DFT results

Crystal; Case; Method; Remark; Result
CHC adlayer on Mo/Si-terminated t-MoSi2(110); surface cell area 1.25 nm²; optB88-vdW//rev-vdW-DF2; "not checked against measurements; the surface itself rearranges"; "adsorbate formation energy averaged over the layer, 5.6 nm⁻², with chemical potentials set by CH4(g) and H2(g) 3.14 eV; adsorbate formation energy averaged over the layer, 6.4 nm⁻², with chemical potentials set by CH4(g) and H2(g) 3.35 eV; adsorbate formation energy averaged over the layer, 8.8 nm⁻², with chemical potentials set by CH4(g) and H2(g) 3.66 eV"
an adlayer of TiCp on Si-terminated C49-TiSi2(021) (axes a < c < b); 1.36 nm² cell; r²SCAN+rVV10//rev-vdW-DF2; "not checked against measurements; may be too high, as it was run without spin"; "ΔE_f per adsorbate at 0.7 nm^-2 vs. Ti(s), CH4(g), H2(g), mean 3.34 eV; ΔE_f per adsorbate at 1.5 nm^-2 vs. Ti(s), CH4(g), H2(g), mean 3.38 eV; ΔE_f per adsorbate at 2.2 nm^-2 vs. Ti(s), CH4(g), H2(g), mean 3.57 eV"